Si(111) with an on-top H monolayer (one per top Si) plus an additional 2.6 HCl per nm², recoil ejection of Cl from the surface, Cl knocked outward at 0° to the surface normal, no atom higher, 1 Cl-Si bond to the substrate, 1.15 nm² supercell at 0 K by r2SCAN+rVV10 on r2SCAN geometries (remark: the same calculation in r2SCAN missed its lab check on differences between elements' cohesive energies) -> frozen-atom removal energy (to take neutral Cl far away with every atom frozen) 4.53 eV
gaseous Ta(SiF3)F4 by ωB97X-D3(BJ) -> dipole moment 2.06 D
hexagonal InAs (P63mc), extrinsic stacking fault on (0001) by PBEsol on r2SCAN geometries -> step in an electron's potential energy across the fault (going towards the cation face) -0.022 eV
the reaction CH3NCH2* → CH3NCH* + H* on N-terminated ε-TaN(10-11) by RPBE//rev-vdW-DF2 (remark: not checked against measurements) -> reaction energy (each species adsorbed separately) -0.63 eV